Calculated properties

Compound, Symmetry, Case, Method, Frequency of the lowest Γ-point optical mode (negative values denote imaginary frequencies) [cm^-1]
TaTe4, P4/mcc, -1.2% biaxial strain in the (001) plane, PET-MAD-S 1.6 (machine-learned potential), 56.72